Computed values

## TeSe5 in P1
DFT-PBE results
remark: doubtful: the cell and its end members may not have kept one structure
ΔE_mix vs. P3121 Te and P3121 Se: -0.211 meV per atom

## TeSe in P2
vdW-DF2 results
ΔE_mix vs. P3121 Te and P3121 Se: 4.994 meV per atom